| Compound | Space group | Case | Functional | Near-Fermi-level density of states (DOS, window half-width ≈ 0.2 eV) [states/eV per atom] |
|---|---|---|---|---|
| NiSe (nickel selenide) | P-3m1 | 2D sheet, N = 2 layers | r2SCAN | 0.817 |
| CoTi<sub>2</sub>S<sub>4</sub>(001) surface | C2/m | d<sub>slab</sub> = 15.3 Å | LDA | 0.576 |
| LaAu<sub>2</sub>ZnGa | I-4m2 | - | PBEsol+D3 | 0.640 |
| Mo<sub>4</sub>Cr<sub>3</sub>(100) surface | I4/mmm | d<sub>slab</sub> = 6.0 Å | PBEsol | 1.321 |
| CoSe2 | P-3m1 | sheet, 3 layers | TM | 0.636 |
| MoRh<sub>2</sub>(100) surface | Pnma | d<sub>slab</sub> = 4.7 Å | r2SCAN | 1.033 |
| Y<sub>2</sub>Rh<sub>2</sub>In(010) surface | Immm | d<sub>slab</sub> = 11.6 Å | vdW-DF3-opt1 | 0.716 |
| RhPt5 | P4/mmm | (110) surface, 5.8 Å film | r2SCAN | 1.662 |